DFT results

According to PBE+rVV10L, NbWHf₂Ge₈ (space group #47) (on the lattice of NbWMo2Ge8) has a DOS near EF (about ±0.4 eV) of 0.401 states/eV per atom. According to r2SCAN, Nb₂Al₃C₄ (space group #194) has a DOS near EF (about ±0.4 eV) of 0.141 states/eV per atom. According to r²SCAN+SOC, Ni11Ge2Te4 (space group P4mm) (at 2 GPa) has a DOS near EF (about ±0.4 eV) of 0.679 states/eV per atom. According to WC, Au₂S₃I (space group #166) has a DOS near EF (about ±0.4 eV) of 0.569 states/eV per atom. According to PBEsol, B2 MnPd (-1% uniaxial strain along [001]) (remark: doubtful) has a DOS near EF (about ±0.4 eV) of 0.587 states/eV per atom. According to r2SCAN, lautite (CuAsS) has a DOS near EF (about ±0.4 eV) of 0.071 states/eV per atom. According to r2SCAN, Fe₃Co₄PtPd₄ (space group #25) (-1.5% biaxial strain in the (010) plane) has a DOS near EF (about ±0.4 eV) of 0.586 states/eV per atom, an electron spin polarization in an energy window around EF of -51.44 % and a highest spin moment of any atom of 3.263 μ_B. At the r2SCAN level, Ba₃SrZr₂Nb₂O₁₂ (space group #107) (+1% uniaxial strain along [001], other dimensions held) shows a DOS near EF (about ±0.4 eV) of 0.204 states/eV per atom. According to r2SCAN, Be3Ti (space group R-3m) (+1.6% uniaxial strain along [11-20]) has a DOS near EF (about ±0.4 eV) of 0.334 states/eV per atom, an electron spin polarization in an energy window around EF of 0.12 % and a highest spin moment of any atom of 0.753 μ_B. According to PBEsol, GaGe₁₁ (space group #8) (remark: doubtful) has a DOS near EF (about ±0.4 eV) of 0.383 states/eV per atom. At the PBE level, Ge3Si5C4 (space group P3m1) (at 3 GPa) (remark: doubtful: the k-mesh, or the interpolation on it, may be too coarse) shows a DOS near EF (about ±0.4 eV) of 0.238 states/eV per atom. According to PBE, Ti₃Ni₄ (space group #148) has a DOS near EF (about ±0.4 eV) of 0.918 states/eV per atom. According to PBE, Ta₂ReMoS₈ (space group #25) has a DOS near EF (about ±0.4 eV) of 0.492 states/eV per atom. At the rSCAN level, NbW₃S₈ (space group #187) (remark: doubtful) shows a DOS near EF (about ±0.4 eV) of 0.181 states/eV per atom. According to PBE, Zr₂TaCo₂Si₃ (space group #36) (+0.8% biaxial strain in the (001) plane) has a DOS near EF (about ±0.4 eV) of 0.647 states/eV per atom. According to PBEsol, ThCoGa₄ (space group #63) (-4.5% uniaxial strain along [001]) (remark: doubtful: the k-mesh, or the interpolation on it, may be too coarse) has a DOS near EF (about ±0.4 eV) of 0.419 states/eV per atom. At the r²SCAN+rVV10 level, BaSr2Nb3O9 (space group P4/mmm) (remark: doubtful) shows a DOS near EF (about ±0.4 eV) of 0.234 states/eV per atom. At the PBE level, Nb2WMoO8 (space group Pmmm) shows a DOS near EF (about ±0.4 eV) of 0.464 states/eV per atom. According to optB88-vdW, NbMo₂WSe₈ (space group #25) has a DOS near EF (about ±0.4 eV) of 0.331 states/eV per atom. At the PBE level, TaVN₂ (space group #174) (+1.5% uniaxial strain along [0001]) (remark: doubtful) shows a DOS near EF (about ±0.4 eV) of 0.263 states/eV per atom. According to LDA, WMo₆CrN₈ (space group #6) (+2% biaxial strain in the (001) plane) has a DOS near EF (about ±0.4 eV) of 0.478 states/eV per atom, a strain energy per atom of 17.41 meV/atom and a mean biaxial stress (tension positive) of 14.25 GPa. According to r2SCAN, ScB₂N₃ (space group #156) (remark: doubtful: the average over energy may be far from the value at the Fermi level itself, and can even change the other way) has a DOS near EF (about ±0.4 eV) of 0.403 states/eV per atom. At the optB88-vdW level, V₂TaNbSe₈ (space group #12) shows a DOS near EF (about ±0.4 eV) of 0.850 states/eV per atom. According to PBEsol, Pt10PbSnSi2 (space group Pmmm) (+5.4% shear strain between [100] and [010]) has a DOS near EF (about ±0.4 eV) of 0.229 states/eV per atom, a strain energy per atom of 8.904 meV/atom and a σ_shear of 3.324 GPa. At the PBE level, Hg₄Cr₂As₃I₃ (space group #6) (no spin) shows a DOS near EF (about ±0.4 eV) of 0.903 states/eV per atom. According to WC, CdCuB₄H₁₆ (space group #35) has a DOS near EF (about ±0.4 eV) of 0.145 states/eV per atom. At the PBEsol level, PtNi₅Ge₂Si₄ (space group #6) (+3% biaxial strain in the (010) plane, other dimensions held) shows a DOS near EF (about ±0.4 eV) of 0.311 states/eV per atom and a mean biaxial stress (tension positive) of 10.14 GPa. According to r2SCAN, CaZrIr₆Si₄ (space group #191) has a DOS near EF (about ±0.4 eV) of 0.318 states/eV per atom. At the r2SCAN level, Zr₂HfSnTe₈ (space group #10) shows a DOS near EF (about ±0.4 eV) of 0.363 states/eV per atom. At the RPBE level, CoAg (space group #166) (no spin) (remark: doubtful) shows a DOS near EF (about ±0.4 eV) of 2.077 states/eV per atom. At the PBE level, Pt₃Pd₅Ge₈ (space group #6) (-0.5% biaxial strain in the (100) plane) shows a DOS near EF (about ±0.4 eV) of 0.302 states/eV per atom, a strain energy per atom of 0.509 meV/atom and a mean biaxial stress (tension positive) of -0.798 GPa. At the r2SCAN level, AlWN₂ (space group #187) shows a DOS near EF (about ±0.4 eV) of 0.345 states/eV per atom.